First-principles data

Tl$_2$MgNiAl$_{10}$F$_{36}$ (01$\bar{1}$5) surface (P3m1) / r²SCAN / γ$_{surf}$: 0.83 J m-2
Ga$_2$Se$_5$ (Pnnm) / r2SCANh / net spin moment: 0.00 μB per atom
HgZnGeS$_4$ (001) surface (I$\bar{4}$) / r2SCAN+rVV10 / γ$_{surf}$: 0.52 J m-2
Ca$_2$Y$_4$Te$_5$Cl$_2$ (R$\bar{3}$m) / r2SCAN+rVV10 / modulus of elasticity in shear: 19 GPa / E: 51 GPa
BeB2CN4 (Pmn21), temperature: 300 / HSE / lattice thermal cond. κ$_{latt}$ ∥ c (T = 300 K, HSE06, Boltzmann eq.): 529.28 W/m-K
BeGa2ThN4 (P3121), (10-18) surface / r²SCAN / γ$_{surf}$: 1.68 J m-2
NaCoPdO$_4$ (Imma) / HSE / calculated minimum direct band gap: 2.55 eV
Cs$_8$ZnIn$_{10}$ (P4/nnc) / r²SCAN / modulus of elasticity in shear: 7 GPa / E: 17 GPa
beryllium diphosphide (BeP$_2$) (P4$_2$/ncm) / HSE / average volume per atom: 16.2 Å³ per atom
2H-WS2 (P63/mmc) / rev-vdW-DF2 / calculated electronic band gap: 0.97 eV; vs measured: band gap 1.4 eV (bulk, indirect)
Rb2WOF6 (Cm), (110) surface / r2SCAN+U+rVV10 / γ$_{surf}$: 0.15 J m-2
GdFeNi$_4$ (041) surface (Cmmm) / r²SCAN / γ$_{surf}$: 2.06 J m-2